clean (001) surface of C54-phase TiSi₂ compared with an amorphous SiO₂ surface bearing 4.1 OH/nm², initial uptake of tricarbonyl(trimethylenemethane)ruthenium after the inhibitor trimethoxy(propyl)silane (100 Pa; a layer with a one-molecule gap in each cell wherever it stays), precursor at 10 Pa
functional: transition-state theory on r²SCAN+rVV10 (no better than guessing on published processes)
remark: this method missed its lab check on sticking probabilities; first steps on ideal surfaces, not a film's selectivity; one patch of a glass that a learned potential made; the limits are for a further step that takes 1 s or no time; the reference surface relaxed to a lower form; the slab has a lower form; this approach missed its lab check on selectivity; uptake on TiSi2(001) is rough
lower-bound estimate of the decadic logarithm of the uptake-rate ratio of TiSi₂(001) to SiO₂ at 250 °C: 7.3
lower-bound estimate of the decadic logarithm of the uptake-rate ratio of TiSi₂(001) to SiO₂ at 350 °C: 7.0
log10(r_TiSi₂(001)/r_SiO₂) upper bound (250 °C): 8.8
log10(r_TiSi₂(001)/r_SiO₂) upper bound (350 °C): 10.3